## Ir₅Ta(1 0 0) [No. 65], 7.7 Å thick film
BLYP results
density of states within about 0.2 eV of the Fermi energy: 1.103 states/eV per atom

## VZr₂S₄Te₂ [No. 8], two-dimensional (2D) nanosheet, layer count 1
rVV10 results
density of states within about 0.2 eV of the Fermi energy: 0.490 states/eV per atom
spin polarisation of the electronic states near the Fermi level: 77.69 %
highest spin moment of any atom: 1.216 μ_B